Calculated properties

## HCl adsorbed on Cl-precovered (9.1 nm⁻²) Si-terminated NbSi2(10-12), simulation cell of 1.53 nm² in the surface plane
optB88-vdW//rev-vdW-DF2 results
remark: the same calculation in rev-vdW-DF2 missed its lab check on clean surfaces; the surface itself rearranges; the layer rearranges into a lower form than its reference; the search may have missed a lower arrangement of the layer; may include a further rebuilding of the surface
adsorption energy (negative if bound): -0.20 eV
change in adsorption energy from the clean surface (positive if weaker): 0.07 eV

## monoclinic HfO2, Ba–Ta defect pair (BaHf–TaHf), spin-polarized, total moment 1 μB at charge state -2 and 2 μB at charge state -3
HSE06 results
remark: the spin is unsure; the pair isn't bound at some charges; from an extrapolated curve; such barriers missed their lab check, and real ones can be far lower
Marcus capture barrier (electron capture at charge -2): 0.16 eV

## Be-Sn codoped zincblende AlN with 16.7% and 16.7% of the cations replaced, respectively, relaxed lattice parameters and positions (zero stress), one Al32Be8Sn8N48 SQS, no configurational averaging
r²SCAN results
remark: not checked against measurements
energy relative to the wurtzite phase: 9.2 meV per formula unit

## adsorbate-free buckled-dimer Si(100)-p(2×2) surface, one impact of a neutral 50 eV Ar atom, incident at 55° from the normal, on a line that passes 1.52 Å from Si 0.7 Å below the top and 1.34 Å from Si 1.4 Å below the top, slab at 0 K
r²SCAN results
remark: not checked against measurements; not converged with the k-mesh; one trajectory, not a mean
lasting energy change (of the relaxed slab and whatever left it, at rest, over the untouched slab and the free projectile): 6.57 eV

## β-Si3N4(0001) surface with 6.0 OH groups and 6.0 NH groups per nm², etch step (*N)2(*NH)Si(OH) + HF(g) + NH3(g) → (*N)2(*NH)SiF + H2O(g) + NH3(g) (HF replacing OH, with NH3 as the proton's relay), periodic slab with a lateral area of 1.50 nm²
HSE06-D3(BJ)//r2SCAN+rVV10 with a CCSD(T) cluster correction results
remark: r2SCAN+rVV10 missed its lab check on barriers; a higher saddle may lie on the way; a lower path may exist; the saddle covers only a later part of the step; the surface is metastable, as it has a lower form
transition-state energy (relative to the separated reactants): 0.25 eV

## tetragonal Al3Ru2 (#139), freestanding (101) thin film (t = 1.26 nm), 21-layer slab, Al-terminated on both sides, outermost Al–Al interlayer spacing 0.58 Å before relaxation, transport along [1-1-1] at 300 K
RPBE on rescaled r2SCAN geometries results
remark: not checked against measurements
ballistic conductance per width (Fermi level shifted by -0.2 eV): 4.91 G₀/nm
ballistic conductance per width (Fermi level shifted by -0.1 eV): 5.60 G₀/nm
ballistic conductance per width (Fermi level shifted by +0.1 eV): 4.84 G₀/nm
ballistic conductance per width (Fermi level shifted by +0.2 eV): 4.00 G₀/nm

## amorphous-phase CaMgSi2O6, reaction Mg-O + NH3 → Mg-NH2 + H-O of one molecule with one Mg-O bond, at one 2.1 Å bond picked for a low transition state, with the attacked Mg bonded to 5 O, and the leaving O to 1 Si, 2 Mg and 1 Ca at angles of 94°, 96° and 163° to the bond
transition-state theory on r2SCAN+rVV10 results
remark: not checked against measurements; a learned potential made the glass; other bonds change too; the search is unsure in glasses with a metal; no tunnelling or back reaction
log10 of the rate constant in s⁻¹ (once the molecule is beside the bond, 400 °C): 4.0
log10 of the rate per bond in s⁻¹ (in equilibrium with the gas at 1 bar, 400 °C): -1.6
log10 of the rate constant in s⁻¹ (once the molecule is beside the bond, 900 °C): 7.8
log10 of the rate per bond in s⁻¹ (in equilibrium with the gas at 1 bar, 900 °C): 1.2

## hydroxylated bixbyite Y2O3(111) surface with 3.1 bridging OH groups per nm², surface O atom (bonded to 2 Y, and to Si of the adsorbate; 0.1 Å above the adsorbate-free surface's top heavy atom) beside reacted SiMe3Cl (split into C3H9Si (on O) and Cl (on Y)), adsorption density 0.52 nm⁻²
r2SCAN ΔSCF on r2SCAN+rVV10 geometries results
remark: its lab check passed, but had no case like this; other products may be lower
core-level O 1s binding energy (from the vacuum level of the adsorbate-free surface, calibrated to one measured line): 534.37 eV
core-level O 1s binding-energy shift (relative to the substrate's own line): 1.48 eV
initial-state part of the O 1s shift (relative to the substrate's own line): 0.74 eV
final-state (screening) part of the O 1s shift (relative to the substrate's own line): 0.74 eV

## gas-phase addition MoO2(acac)2 + NH3 -> Mo(NH2O)(acac)2(OH), where acac is acetylacetonate, acac: acetylacetonate
ωB97X-D3(BJ) results
H-N distance (broken bond, in the product): 3.53 Å
H-N Mayer bond order (broken bond, in the product): 0.00
H-O distance (new bond in the product): 0.96 Å
H-O Mayer bond order (new bond in the product): 0.94
N-O distance (new bond in the product): 1.38 Å
N-O Mayer bond order (new bond in the product): 1.01

## O at an interstitial site in amorphous Ga-Zn oxide (Ga:Zn = 5:1 at. ratio), site whose charge-0 minimum is a peroxide ion, with an Ga neighbour at 1.89 Å for one O and Ga neighbours at 1.93 and 1.96 Å for its partner O
r²SCAN results
remark: a learned potential made the glass; not checked against measurements, and a related check on crystals missed; the RPA puts such levels lower in energy; one site in one model
transition level below conduction band (0/-2): 1.28 eV

## the reaction Ti(CH3)Cl3* → Ti(CH2)Cl3* + H* on Si-terminated C54-TiSi2(111) precovered with 17.6 H per nm², 1.36 nm² cell
harmonic transition-state theory on RPBE//rev-vdW-DF2 results
remark: the surface itself rearranges; the layer rearranges into a higher form than its reference, and a lower one may exist; it may split as it lands; the layer has a lower arrangement that the search missed; the search may have missed a lower arrangement of the layer; may include a further rebuilding of the surface; may be too fast, as any rise to the separated fragments isn't counted; the reactant is unbound in this method, so this means little
log10 of the forward rate constant in s⁻¹ (200 °C): -2.0
log10 of the forward rate constant in s⁻¹ (300 °C): 0.6
log10 of the forward rate constant in s⁻¹ (400 °C): 2.5

## an O vacancy near the interface of amorphous Al2O3 on ZnO(11-20), 0.5 Å into the ZnO from interface 1, total charge +2, reaction: H in the O vacancy + H on a nearby anion → the vacancy + H2
r2SCAN + harmonic transition-state theory results
remark: one path at one site in one model; the reactants have a lower arrangement; only H's modes are counted; no tunnelling; not checked against measurements
kinetic isotope effect on the forward rate, hydrogen over deuterium (at 125 °C): 2.6
kinetic isotope effect on the forward rate, hydrogen over deuterium (at 400 °C): 2.0

## water attack on cluster-modeled HfO2 (Hf(OH)3-OHf(OH)3) with Hf-O bond rupture in aqueous solution, 6 extra explicit H2O, pure water, hydrolysis reaction
LC-ωPBE-D3(BJ)/SMD//B3LYP-D4 results
remark: this method missed its lab check; the change with temperature is unreliable; the metal has fewer neighbors than in many solids, so may react far more easily than its film; the metal may hold too few waters; ωB97M-V's barriers on metals are below measured ones; forms with a further bridge, which can be much lower, were left out
log10 of the Eyring rate per bond in s⁻¹ (80 °C, in pure water): 4.8
log10 of the Eyring rate per bond in s⁻¹ (160 °C, in pure water): 6.3

## clean TiN(100) surface, N atom (in C4H12NSi; bonded to 2 C and Si, and to Ti of the surface) of the adsorbed product of the step SiH2(NEt2)2 → SiH2(NEt2)* + NEt2*, adsorption density 0.86 nm⁻²
r2SCAN ΔSCF on r2SCAN+rVV10 geometries results
remark: not checked against measurements; the program warned about the relaxation's electronic state; the product may have lower forms; the hole is probably overscreened in this small cell
core-level N 1s binding-energy shift (relative to N bonded to 2 C and Si in gaseous SiH2(NEt2)2, after adding the adsorbate-free surface's work function): -0.79 eV
final-state (screening) part of the N 1s shift (relative to N bonded to 2 C and Si in gaseous SiH2(NEt2)2, after adding the adsorbate-free surface's work function): -1.95 eV

## bare Ir(111) surface, band of the rock of CH3 bonded to Si (the 3rd highest in wavenumber of 3 such; one mode per cell) at the reacting site before the step SiMe3* → SiMe2* + Me* (earlier: SiMe3(NMe2) dissociates at its bond to NMe2), lateral cell size 1.0 nm²
PBEsol results
remark: such values missed their lab check in r2SCAN+rVV10
harmonic wavenumber: 634 cm-1

## CO adsorbed on fluorinated α-Al2O3(1-102) with 8.2 terminal F and 8.2 bridging F per nm², coverage 0.82 × 10¹⁴ cm⁻², molecular state
r2SCAN+rVV10 results
remark: the surface is metastable, as it has a lower form
deformation energy of the surface: 0.03 eV
deformation energy of the adsorbate: 0.00 eV
interaction energy of the deformed adsorbate and surface: -0.22 eV
nonlocal dispersion term of the adsorption energy: -0.10 eV
zero-point energy change on adsorption: 0.03 eV
highest harmonic wavenumber of the adsorbate: 2213 cm-1